DFT results

Y2AuAl (Amm2)
functional: r²SCAN
N(E_F) including spin-orbit coupling: 0.70 per eV per atom

Hf4ZrIn (C2/m)
functional: r²SCAN
N(E_F) including spin-orbit coupling: 1.04 per eV per atom

Ca3Ni6PtB2 (R-3m)
functional: r²SCAN
N(E_F) including spin-orbit coupling: 0.17 per eV per atom
atomization energy per atom with SOC: 4.74 eV per atom

Ti3SnO (#63)
functional: r²SCAN
N(E_F) including spin-orbit coupling: 0.69 per eV per atom

Ta4AlB (#124)
functional: r²SCAN
N(E_F) including spin-orbit coupling: 0.46 per eV per atom
atomization energy per atom with SOC: 7.10 eV per atom

Ti2Ir5Si (Pbam)
functional: r²SCAN
N(E_F) including spin-orbit coupling: 0.29 per eV per atom
atomization energy per atom with SOC: 6.63 eV per atom

Sc2RhPtIn4 (#38)
functional: r²SCAN
N(E_F) including spin-orbit coupling: 0.52 per eV per atom

Cs3BiU2Se9 (#164)
functional: r2SCAN+rVV10
N(E_F) including spin-orbit coupling: 0.18 per eV per atom

HfGa2Al (P4/mmm)
functional: r²SCAN
N(E_F) including spin-orbit coupling: 0.38 per eV per atom

Ti4TaPt5 (#123)
functional: r²SCAN
N(E_F) including spin-orbit coupling: 0.57 per eV per atom
atomization energy per atom with SOC: 6.11 eV per atom

SrIr2Al9 (#141)
functional: r²SCAN
N(E_F) including spin-orbit coupling: 0.45 per eV per atom

Ni2RuIr (#8)
functional: r²SCAN
N(E_F) including spin-orbit coupling: 0.96 per eV per atom
atomization energy per atom with SOC: 5.37 eV per atom

La8SnBi3Te4 (#166)
functional: r2SCAN+rVV10
N(E_F) including spin-orbit coupling: 0.44 per eV per atom

Hf4WIn3 (#123)
functional: r²SCAN
N(E_F) including spin-orbit coupling: 0.74 per eV per atom

VCoIrZn (#216)
functional: r²SCAN
N(E_F) including spin-orbit coupling: 0.41 per eV per atom
atomization energy per atom with SOC: 4.62 eV per atom

Au3Zn2Sn2 (#12)
functional: r²SCAN
N(E_F) including spin-orbit coupling: 0.32 per eV per atom

HfNiRuZn (#47)
functional: r²SCAN
N(E_F) including spin-orbit coupling: 0.18 per eV per atom
atomization energy per atom with SOC: 5.01 eV per atom

Ba2TmReO6 (Fm-3m)
functional: r²SCAN
remark: 4f levels left out
N(E_F) including spin-orbit coupling: 0.24 per eV per atom

Ca2ZrIr4Ga3 (#115)
functional: r²SCAN
N(E_F) including spin-orbit coupling: 0.54 per eV per atom

Rb2GaNp3O12 (R-3m)
functional: r²SCAN
N(E_F) including spin-orbit coupling: 0.52 per eV per atom

CaEu2UO6 (#14)
functional: r²SCAN
N(E_F) including spin-orbit coupling: 1.15 per eV per atom

Rh2SbAs (P21/m)
functional: r²SCAN
N(E_F) including spin-orbit coupling: 0.46 per eV per atom

SnBiAs2 (#160)
functional: r2SCAN+rVV10
N(E_F) including spin-orbit coupling: 0.43 per eV per atom

NiPt2Zn4 (R-3m)
functional: r²SCAN
N(E_F) including spin-orbit coupling: 0.37 per eV per atom
atomization energy per atom with SOC: 3.37 eV per atom